First-principles data

| Formula | Case | Method | Remark | Transition level above valence band of 4H-SiC (-1/-2) [eV] |
|---|---|---|---|---|
| La-for-Si substitution in the near-interface region of SiO₂ on polar-oriented 4H-SiC | 0.9 Å into the 4H-SiC from interface 2, the C face, (000-1), of 4H-SiC against SiO2, at a site bonded to 4 C | DFT-r2SCAN | one site in one model; one charge is only metastable; includes a wider rearrangement of the stack; not converged with the cell's size | 2.83 |